Simulation summary

crystal & case & method & remark & result \\
\hline
bare TiN(100) & reaction Hf(NMe2)4 → C8H23HfN4* + H* (by C-H scission, on the surface's metal atoms; Hf(NMe2)4 = tetrakis(dimethylamido)hafnium) at a full inhibitor layer of butanal (bound by butanal → C4H7O* + ½ H2; 5.6 per nm²), less one molecule per cell,, 1.78 nm² cell & rev-vdW-DF2//r2SCAN+rVV10 & not checked against measurements; a higher saddle may lie on the way; an unconfirmed saddle & E$_{TS}$ − E(separated reactants) 1.99 eV; activation barrier relative to the adsorbed state 2.65 eV; ΔE$_{TS}$, inhibited minus uninhibited surface, each at its best site 3.49 eV \\
clean (110) surface of tungsten & reaction MoO2Cl2 → MoO2Cl* + Cl* at a full inhibitor layer of pyridine (bound by pyridine → C5H4N* + ½ H2; 4.7 per nm²), 1.48 nm² cell & r2SCAN+rVV10 & not checked against measurements; the inhibitors move aside, over an unknown barrier; the top may be a constrained point on the way into the layer & E$_{TS}$ − E(separated reactants) 0.04 eV \\
amorphous Al2O3 with 7.2 OH per nm² & reaction [C2H5O]* + HfCl4 → Cl* + [C2H5O]HfCl3 at a full inhibitor layer of ethanol (bound by EtOH + OH* → C2H5O* + H2O; 5.4 per nm²), less one molecule per cell,, 1.11 nm² cell & rev-vdW-DF2//r2SCAN+rVV10 & not checked against measurements; from a constrained structure, not a true saddle; one patch of a glass that a learned potential made; the products lie above the transition state; the slab has a lower form & E$_{TS}$ − E(separated reactants) -0.24 eV \\
clean (111) surface of copper & reaction Hf(NMe2)4 → C8H23HfN4* + H* (by C-H scission; Hf(NMe2)4 = tetrakis(dimethylamido)hafnium) at a full inhibitor layer of iodoethane (bound by EtI → C2H5* + I*; 2.7 per nm²), less one molecule per cell,, 1.48 nm² cell & rev-vdW-DF2//r2SCAN+rVV10 & not checked against measurements; an unconfirmed saddle & E$_{TS}$ − E(separated reactants) -0.19 eV; activation barrier relative to the adsorbed state 0.72 eV \\
a-SiO$_2$ (4.1 OH/nm²) & reaction O-[C8H11O2Si]* + HfCp(NMe2)3 → O-Hf(C5H5)(NMe2)2* + [C8H11O2Si]NMe2 (HfCp(NMe2)3 = (cyclopentadienyl)tris(dimethylamido)hafnium) at a full inhibitor layer of trimethoxy(phenyl)silane (bound by SiPh(OMe)3 + H* → SiC8H11O2* + CH4O; 2.1 per nm²), 1.45 nm² cell & optB88-vdW//r2SCAN+rVV10 & not checked against measurements; one patch of a glass that a learned potential made; the slab has a lower form & E$_{TS}$ − E(separated reactants) 1.44 eV; activation barrier relative to the adsorbed state 2.44 eV; reaction energy from the separated reactants to the adsorbed products 0.56 eV; reaction energy between isolated reactants and isolated products -0.16 eV \\
amorphous HfO2 with 6.7 OH per nm² & reaction [C4H4N]* + HfCl4 → Cl* + [C4H4N]HfCl3 at a full inhibitor layer of pyrrole (bound by pyrrole + OH* → C4H4N* + H2O; 3.3 per nm²), less one molecule per cell,, 1.19 nm² cell & ωB97M-V//r2SCAN+rVV10 & not checked against measurements; from a constrained structure, not a true saddle; one patch of a glass that a learned potential made; the products lie above the transition state & E$_{TS}$ − E(separated reactants) -1.13 eV \\
amorphous-phase CaMgSi$_2$O$_6$ & reaction Si-O + H2O → Si-OH + H-O of one molecule with one Si-O bond, at one 1.62 Å bond picked as typical, with the attacked Si bonded to 4 O, and the leaving O to 1 Si and 2 Ca at angles of 94° and 108° to the bond & r2SCAN on r2SCAN+rVV10 geometries & barely checked against measurements; a learned potential made the glass; other bonds change too; probably about 0.2 eV too low, to judge by coupled cluster on molecules; the search is unsure in glasses with a metal; the highest of 2 saddles; a higher saddle may lie on the way & energy of the activated complex relative to the free gas and the bare glass 1.27 eV \\
a-Si$_3$N$_4$ with 4.3 NH$_2$/nm² and 4.3 NH/nm² & reaction [C5H7O2]* + HfCp(NMe2)3 → NMe2* + [C5H7O2]Hf(C5H5)(NMe2)2 (HfCp(NMe2)3 = (cyclopentadienyl)tris(dimethylamido)hafnium) at a full inhibitor layer of acetylacetone (enol) (bound by Hacac + NH2* → C5H7O2* + NH3; 3.4 per nm²), 1.16 nm² cell & r2SCAN+rVV10 & not checked against measurements; a structure isn't fully relaxed; from a constrained structure, not a true saddle; its edge-sharing tetrahedra may be unusually reactive; one patch of a glass that a learned potential made; other bonds change too; the slab has a lower form & E$_{TS}$ − E(separated reactants) 4.63 eV; activation barrier relative to the adsorbed state 5.34 eV \\
Si$_{28}$B$_6$P$_4$O$_{75}$ model of BPSG with three B and two P for every 14 Si & reaction B-O + NH3 → B-NH2 + H-O of one molecule with one B-O bond, at one 1.37 Å bond picked as typical, with the attacked B bonded to 3 O, and the leaving O to 1 B and 1 Si at an angle of 138° to the bond & r2SCAN on r2SCAN+rVV10 geometries & barely checked against measurements; the glass is a bond-switching model; probably about 0.2 eV too low, to judge by coupled cluster on molecules & energy of the activated complex relative to the free gas and the bare glass 1.18 eV; activation energy relative to the molecule's lowest-energy state next to the bond 1.63 eV \\
methylated silica glass (SiCOH) with three Si atoms for every two methyl groups (simulation cell Si$_{27}$C$_{18}$O$_{45}$H$_{54}$) & reaction Si-CH3 + NH3 → Si-NH2 + CH4 of one molecule with one Si-CH3 bond, mean over 3 typical bonds & r2SCAN+rVV10 & barely checked against measurements; the glass is a bond-switching model; probably about 0.2 eV too low, to judge by coupled cluster on molecules & energy of the activated complex relative to the free gas and the bare glass 2.24 eV; activation energy relative to the molecule's lowest-energy state next to the bond 2.55 eV \\
clean (0001) surface of ruthenium & reaction Ru(tmm)(CO)3 → Ru(tmm)(CO)2* + CO* (Ru(tmm)(CO)3 = tricarbonyl(trimethylenemethane)ruthenium) at a full inhibitor layer of C6H6 (bound by C6H6 → C6H6*; 2.5 per nm²), 1.57 nm² cell & r2SCAN+rVV10 & not checked against measurements; includes a rearrangement of the surface; the inhibitors move aside, over an unknown barrier; the top may be a constrained point on the way into the layer & E$_{TS}$ − E(separated reactants) 1.12 eV; ΔE$_{TS}$, inhibited minus uninhibited surface, each at its best site 5.05 eV \\
amorphous-phase Si$_2$N$_2$O & reaction Si-N + NH3 → Si-NH2 + H-N of one molecule with one Si-N bond, at one 1.79 Å bond picked for a low transition state, with the attacked Si bonded to 4 N, and the leaving N to 3 Si at angles of 93° and 156° to the bond & r2SCAN on r2SCAN+rVV10 geometries & barely checked against measurements; a learned potential made the glass; probably about 0.2 eV too low, to judge by coupled cluster on molecules & energy of the activated complex relative to the free gas and the bare glass 0.33 eV; activation energy relative to the molecule's lowest-energy state next to the bond 0.43 eV \\